Simulation summary

At the HSE06-D3(BJ)//r2SCAN+rVV10 level, the reaction MoO(OH)(acac)2* + H2 → (MoO(OH)(acac)2·H2)* (with its H-H bond parted) on AlN(0001), with NH2 on three in four of the top Al atoms and NH3 on the rest, carrying the product of N-H* + MoO2(acac)2 → N-MoO(OH)(acac)2* (1.00 nm² cell) (remark: not checked against measurements; its electronic state is in doubt; the path was followed in a higher electronic state; the polar slab has an unscreened field; the precursor's own reaction is doubtful; the reference surface relaxed to a lower form) shows an ETS − EIS, with the adsorbed state as initial state (IS) of 1.65 eV, a transition-state level, with the zero of energy at the separated reactants of 1.51 eV and an adsorbed-product state energy with respect to the isolated reactants of -0.17 eV.
At the HSE06-D3(BJ)//r2SCAN+rVV10 level, the reaction C4H12NOSi* + H2 → C4H13NOSi + H* at a full inhibitor layer of bis(dimethylamino)dimethylsilane (bound by SiMe2(NMe2)2 + H* → SiC4H12N* + C2H7N; 2.0 per nm²) on amorphous MoO3 with 4.1 OH/nm² (model of the native oxide on Mo) (1.46 nm² cell) (remark: r2SCAN+rVV10 missed its lab check on layers' densities and losses; one patch of a glass that a learned potential made) shows an ETS − EIS, with the adsorbed state as initial state (IS) of 2.05 eV, a transition-state level, with the zero of energy at the separated reactants of 1.90 eV, an adsorbed-product state energy with respect to the isolated reactants of 0.49 eV, a ΔE, separated reactants → separated products of 2.12 eV and an E_des of the gaseous product of 1.63 eV.
According to rev-vdW-DF2//r2SCAN+rVV10, the reaction Ru(dmbd)(CO)3 → Ru(dmbd)(CO)2* + CO (Ru(dmbd)(CO)3 = tricarbonyl(2,3-dimethylbutadiene)ruthenium) on hydrogen-passivated Si0.5Ge0.5(100)-(2×1) surface with a single H on every dimer atom (1.22 nm² cell) (remark: r2SCAN+rVV10 missed its lab check on barriers; one random arrangement of the alloy) has an ETS − EIS, with the adsorbed state as initial state (IS) of 1.55 eV and a transition-state level, with the zero of energy at the separated reactants of 1.04 eV.
According to ωB97M-V//r2SCAN+rVV10, the reaction Ru(chd)(CO)2* + H2 → RuH(CO)2(chd·H)* on hydroxylated monoclinic ZrO2(-111), with 4.5 bridging OH per nm², carrying the product of Ru(chd)(CO)3 → Ru(chd)(CO)2* + CO (1.33 nm² cell) (remark: not checked against measurements; other bonds change too; the adsorbed and transition states count from slightly different forms of the surface; the reference surface relaxed to a lower form; the saddle may be that of another motion) has an ETS − EIS, with the adsorbed state as initial state (IS) of 0.82 eV.